Computed values

With HSE06+SOC, we obtain for Cu2CdIn2Se5 in Cm an equilibrium electron-hole pair density of the undoped crystal at 300 K of 4.4e+13 cm^-3, an equilibrium electron-hole pair density of the undoped crystal at 600 K of 4.1e+16 cm^-3 and an equilibrium electron-hole pair density of the undoped crystal at 900 K of 5.5e+17 cm^-3.
Calculations on half-Heusler TmNiSb with DFT-HSE06 yield an equilibrium electron-hole pair density of the undoped crystal at 300 K of 1.3e+16 cm^-3, an equilibrium electron-hole pair density of the undoped crystal at 600 K of 1.8e+18 cm^-3 and an equilibrium electron-hole pair density of the undoped crystal at 900 K of 1.2e+19 cm^-3.
With r²SCAN+SOC, we obtain for Ga2AlAsTe3 in Cm (remark: The undoped crystal's own electrons and holes change the coefficient by 10 μV/K or more up to 10¹⁹ per cm³ at 600 K and up to 10¹⁹ at 900 K, and the second set's often at heavier doping and lower temperature too. Those values, of which some even have their sign reversed, hang on the gap, and on giving electrons and holes the same relaxation time. r2SCAN usually makes a gap too narrow. HSE06 gives these bands a gap of 0.75 eV) an equilibrium electron-hole pair density of the undoped crystal at 300 K of 3.5e+15 cm^-3, an equilibrium electron-hole pair density of the undoped crystal at 600 K of 8.5e+17 cm^-3 and an equilibrium electron-hole pair density of the undoped crystal at 900 K of 7.4e+18 cm^-3.
Calculations on Ag2MgSnTe4 in I-4 with r²SCAN+SOC (remark: The undoped crystal's own electrons and holes change the coefficient by 10 μV/K or more up to 10¹⁸ per cm³ at 600 K and up to 10¹⁹ at 900 K, and the second set's often at heavier doping and lower temperature too. Those values, of which some even have their sign reversed, hang on the gap, and on giving electrons and holes the same relaxation time. r2SCAN usually makes a gap too narrow. HSE06 gives these bands a gap of 0.89 eV) yield an equilibrium electron-hole pair density of the undoped crystal at 300 K of 2.2e+14 cm^-3, an equilibrium electron-hole pair density of the undoped crystal at 600 K of 1.6e+17 cm^-3 and an equilibrium electron-hole pair density of the undoped crystal at 900 K of 2.3e+18 cm^-3.
Calculations on YAsS in Pnma with HSE06+SOC yield an equilibrium electron-hole pair density of the undoped crystal at 300 K of 1.7e+18 cm^-3, an equilibrium electron-hole pair density of the undoped crystal at 600 K of 9.3e+18 cm^-3 and an equilibrium electron-hole pair density of the undoped crystal at 900 K of 2e+19 cm^-3.
Calculations on NbRuP in Pnma with r²SCAN+SOC (remark: The undoped crystal's own electrons and holes change the coefficient by 10 μV/K or more up to 10²¹ per cm³ at 300 K, up to 10²¹ at 600 K and up to 10²¹ at 900 K, and the second set's often at heavier doping and lower temperature too. Those values, of which some even have their sign reversed, hang on the overlap, and on giving electrons and holes the same relaxation time. r2SCAN can close a real gap. HSE06 gives these bands no gap) yield an equilibrium electron-hole pair density of the undoped crystal at 300 K of 8.5e+20 cm^-3, an equilibrium electron-hole pair density of the undoped crystal at 600 K of 1e+21 cm^-3 and an equilibrium electron-hole pair density of the undoped crystal at 900 K of 1.3e+21 cm^-3.
Calculations on AgHg2AlTe4 in I-42m with r²SCAN+SOC (remark: The undoped crystal's own electrons and holes change the coefficient by 10 μV/K or more up to 10¹⁸ per cm³ at 600 K and up to 10¹⁹ at 900 K, and the second set's often at heavier doping and lower temperature too. Those values, of which some even have their sign reversed, hang on the gap, and on giving electrons and holes the same relaxation time. r2SCAN usually makes a gap too narrow. HSE06 gives these bands a gap of 0.74 eV) yield an equilibrium electron-hole pair density of the undoped crystal at 300 K of 2.6e+15 cm^-3, an equilibrium electron-hole pair density of the undoped crystal at 600 K of 2.5e+17 cm^-3 and an equilibrium electron-hole pair density of the undoped crystal at 900 K of 1.6e+18 cm^-3.
With r²SCAN+SOC, we obtain for BiCuSnS4 in Imma (remark: The undoped crystal's own electrons and holes change the coefficient by 10 μV/K or more up to 10²⁰ per cm³ at 300 K, up to 10²⁰ at 600 K and up to 10²¹ at 900 K, and the second set's often at heavier doping and lower temperature too. Those values, of which some even have their sign reversed, hang on the overlap, and on giving electrons and holes the same relaxation time. r2SCAN can close a real gap. HSE06 gives these bands a gap of 0.29 eV) an equilibrium electron-hole pair density of the undoped crystal at 300 K of 2.4e+19 cm^-3, an equilibrium electron-hole pair density of the undoped crystal at 600 K of 6.8e+19 cm^-3 and an equilibrium electron-hole pair density of the undoped crystal at 900 K of 1.4e+20 cm^-3.
Calculations on Sb2S3 in C2/m with r²SCAN+SOC (remark: The undoped crystal's own electrons and holes change the coefficient by 10 μV/K or more up to 10¹⁸ per cm³ at 900 K, and the second set's often at heavier doping and lower temperature too. Those values hang on the gap, and on giving electrons and holes the same relaxation time. r2SCAN usually makes a gap too narrow. HSE06 gives these bands a gap of 1.55 eV) yield an equilibrium electron-hole pair density of the undoped crystal at 600 K of 5.1e+14 cm^-3 and an equilibrium electron-hole pair density of the undoped crystal at 900 K of 5.8e+16 cm^-3.
With r²SCAN+SOC, we obtain for erniggliite (Tl2SnAs2S6) (remark: The undoped crystal's own electrons and holes change the coefficient by 10 μV/K or more up to 10¹⁸ per cm³ at 900 K, and the second set's often at heavier doping and lower temperature too. Those values hang on the gap, and on giving electrons and holes the same relaxation time. r2SCAN usually makes a gap too narrow. HSE06 gives these bands a gap of 1.64 eV) an equilibrium electron-hole pair density of the undoped crystal at 900 K of 7.7e+16 cm^-3.
With r²SCAN+SOC, we obtain for SrTe2 in I4/mcm (remark: The undoped crystal's own electrons and holes change the coefficient by 10 μV/K or more up to 10¹⁸ per cm³ at 600 K and up to 10¹⁹ at 900 K, and the second set's often at heavier doping and lower temperature too. Those values, of which some even have their sign reversed, hang on the gap, and on giving electrons and holes the same relaxation time. r2SCAN usually makes a gap too narrow. HSE06 gives these bands a gap of 0.84 eV) an equilibrium electron-hole pair density of the undoped crystal at 300 K of 1.8e+15 cm^-3, an equilibrium electron-hole pair density of the undoped crystal at 600 K of 7.1e+17 cm^-3 and an equilibrium electron-hole pair density of the undoped crystal at 900 K of 7e+18 cm^-3.
Calculations on PtSeO3 in P2_1/m with r²SCAN+SOC yield an equilibrium electron-hole pair density of the undoped crystal at 900 K of 5.4e+15 cm^-3.
With r²SCAN+SOC, we obtain for WMo2S6 in P3m1 (remark: The undoped crystal's own electrons and holes change the coefficient by 10 μV/K or more up to 10¹⁸ per cm³ at 900 K, and the second set's often at heavier doping and lower temperature too. Those values hang on the gap, and on giving electrons and holes the same relaxation time. r2SCAN usually makes a gap too narrow. HSE06 gives these bands a gap of 1.45 eV) an equilibrium electron-hole pair density of the undoped crystal at 600 K of 4.3e+15 cm^-3 and an equilibrium electron-hole pair density of the undoped crystal at 900 K of 2.6e+17 cm^-3.
Calculations on TlP5 in Pmc2_1 with r²SCAN+SOC (remark: The undoped crystal's own electrons and holes change the coefficient by 10 μV/K or more up to 10¹⁸ per cm³ at 900 K, and the second set's often at heavier doping and lower temperature too. Those values hang on the gap, and on giving electrons and holes the same relaxation time. r2SCAN usually makes a gap too narrow. HSE06 gives these bands a gap of 1.67 eV) yield an equilibrium electron-hole pair density of the undoped crystal at 900 K of 8.2e+16 cm^-3.
With r²SCAN+SOC, we obtain for ZrCuGeAs in P4/nmm (remark: The undoped crystal's own electrons and holes change the coefficient by 10 μV/K or more up to 10²¹ per cm³ at 300 K, up to 10²¹ at 600 K and up to 10²¹ at 900 K, and the second set's often at heavier doping and lower temperature too. Those values, of which some even have their sign reversed, hang on the overlap, and on giving electrons and holes the same relaxation time. r2SCAN can close a real gap) an equilibrium electron-hole pair density of the undoped crystal at 300 K of 4.6e+20 cm^-3, an equilibrium electron-hole pair density of the undoped crystal at 600 K of 5.2e+20 cm^-3 and an equilibrium electron-hole pair density of the undoped crystal at 900 K of 6.1e+20 cm^-3.
With r²SCAN+SOC, we obtain for LiYGa4 in P-6m2 (remark: The undoped crystal's own electrons and holes change the coefficient by 10 μV/K or more up to 10²⁰ per cm³ at 300 K, up to 10²⁰ at 600 K and up to 10²⁰ at 900 K, and the second set's often at heavier doping and lower temperature too. Those values, of which some even have their sign reversed, hang on the overlap, and on giving electrons and holes the same relaxation time. r2SCAN can close a real gap. HSE06 gives these bands no gap) an equilibrium electron-hole pair density of the undoped crystal at 300 K of 2.5e+20 cm^-3, an equilibrium electron-hole pair density of the undoped crystal at 600 K of 2.7e+20 cm^-3 and an equilibrium electron-hole pair density of the undoped crystal at 900 K of 3.2e+20 cm^-3.
With r²SCAN+SOC, we obtain for Ba2ZnSbN in P2_1/m (remark: The undoped crystal's own electrons and holes change the coefficient by 10 μV/K or more up to 10¹⁸ per cm³ at 600 K and up to 10¹⁹ at 900 K, and the second set's often at heavier doping and lower temperature too. Those values hang on the gap, and on giving electrons and holes the same relaxation time. r2SCAN usually makes a gap too narrow. HSE06 gives these bands a gap of 0.96 eV) an equilibrium electron-hole pair density of the undoped crystal at 300 K of 2.3e+14 cm^-3, an equilibrium electron-hole pair density of the undoped crystal at 600 K of 2.7e+17 cm^-3 and an equilibrium electron-hole pair density of the undoped crystal at 900 K of 3.6e+18 cm^-3.
Calculations on YbI2 in P-3m1 with r²SCAN+SOC (remark: The undoped crystal's own electrons and holes change the coefficient by 10 μV/K or more up to 10¹⁹ per cm³ at 300 K, up to 10²¹ at 600 K and up to 10²¹ at 900 K, and the second set's often at heavier doping and lower temperature too. Those values, of which some even have their sign reversed, hang on the gap, and on giving electrons and holes the same relaxation time. r2SCAN usually makes a gap too narrow. HSE06 gives these bands a gap of 2.43 eV; The holes are so heavy that they may hop rather than move in bands, which the calculation assumes) yield an equilibrium electron-hole pair density of the undoped crystal at 300 K of 4.3e+17 cm^-3, an equilibrium electron-hole pair density of the undoped crystal at 600 K of 4.6e+19 cm^-3 and an equilibrium electron-hole pair density of the undoped crystal at 900 K of 2.5e+20 cm^-3.
With HSE06+SOC, we obtain for Na2HgPb in F-43m an equilibrium electron-hole pair density of the undoped crystal at 300 K of 3.5e+20 cm^-3, an equilibrium electron-hole pair density of the undoped crystal at 600 K of 3.7e+20 cm^-3 and an equilibrium electron-hole pair density of the undoped crystal at 900 K of 4.2e+20 cm^-3.
Calculations on TaRhSn in F-43m with HSE06+SOC yield an equilibrium electron-hole pair density of the undoped crystal at 900 K of 2.5e+16 cm^-3.
Calculations on alpha-Li3N with r²SCAN+SOC yield an equilibrium electron-hole pair density of the undoped crystal at 900 K of 1.5e+16 cm^-3.
Calculations on YInSe2 in R-3m with r²SCAN+SOC (remark: The undoped crystal's own electrons and holes change the coefficient by 10 μV/K or more up to 10¹⁸ per cm³ at 900 K, and the second set's often at heavier doping and lower temperature too. Those values hang on the gap, and on giving electrons and holes the same relaxation time. r2SCAN usually makes a gap too narrow. HSE06 gives these bands a gap of 1.15 eV) yield an equilibrium electron-hole pair density of the undoped crystal at 600 K of 1.3e+16 cm^-3 and an equilibrium electron-hole pair density of the undoped crystal at 900 K of 4.1e+17 cm^-3.
Calculations on ZnSc2S4 thiospinel with HSE06+SOC yield an equilibrium electron-hole pair density of the undoped crystal at 900 K of 3.9e+15 cm^-3.
With r²SCAN+SOC, we obtain for Zr3Ni4Sb2As2 in I-42m (remark: The undoped crystal's own electrons and holes change the coefficient by 10 μV/K or more up to 10¹⁸ per cm³ at 600 K and up to 10²⁰ at 900 K, and the second set's often at heavier doping and lower temperature too. Those values, of which some even have their sign reversed, hang on the gap, and on giving electrons and holes the same relaxation time. r2SCAN usually makes a gap too narrow. HSE06 gives these bands a gap of 0.75 eV) an equilibrium electron-hole pair density of the undoped crystal at 300 K of 3e+14 cm^-3, an equilibrium electron-hole pair density of the undoped crystal at 600 K of 3.8e+17 cm^-3 and an equilibrium electron-hole pair density of the undoped crystal at 900 K of 6.4e+18 cm^-3.